DFT results

Calculations on PbSi3CGe3 (#8) with DFT-PBE (remark: doubtful) yield a DOS near E_F (about ±0.2 eV) of 0.049 states/eV per atom.
With PBE+rVV10L, we obtain for a 2D slab of WReS4 (uniaxial strain ε_yy = +1%, y in-plane and ⊥ shortest lattice vector) a DOS near E_F (about ±0.2 eV) of 0.442 states/eV per atom.
With DFT-PBEsol, we obtain for SrLaCuO4 (#107) ((001) in-plane biaxial strain of -3%) a DOS near E_F (about ±0.2 eV) of 0.327 states/eV per atom, a strain energy per atom of 16.47 meV atom⁻¹ and an average in-plane stress (σ_xx + σ_yy)/2 (tensile > 0) of -6.287 GPa.
Calculations on VNiSi (#216) ((111) in-plane biaxial strain of +4.5%) with LDA (VWN) yield a DOS near E_F (about ±0.2 eV) of 1.395 states/eV per atom, an average v_F of 1.299 10⁵ m/s, a spin polarization around the Fermi energy of 78.02 % and a maximum atom-resolved spin moment of 0.703 μB.